Calculated properties

## LaCuZnP2 (space group P3m1)
DFT (r2SCAN) results
r²SCAN energy gap without spin-orbit interaction: 0.26 eV

## C11H12N2O (space group P21)
DFT (r2SCAN) results
r²SCAN energy gap without spin-orbit interaction: 3.60 eV

## SrAg2SnSe2S2 (space group C2)
DFT (r2SCAN) results
r²SCAN energy gap without spin-orbit interaction: 0.35 eV

## K2SnS6O21 (space group P-3)
DFT (r2SCAN) results
r²SCAN energy gap without spin-orbit interaction: 4.56 eV

## C10H8AuCl2N3O3 (space group C2/c)
DFT (r2SCAN) results
r²SCAN energy gap without spin-orbit interaction: 1.30 eV

## GaPaMoO6 (space group P42nm)
DFT (r2SCAN) results
r²SCAN energy gap without spin-orbit interaction: 0.48 eV

## BiScS2 (space group P1)
DFT (r2SCAN) results
r²SCAN energy gap without spin-orbit interaction: 0.39 eV

## K2ZnPt2O6 (space group C2/m)
DFT (r2SCAN) results
r²SCAN energy gap without spin-orbit interaction: 2.40 eV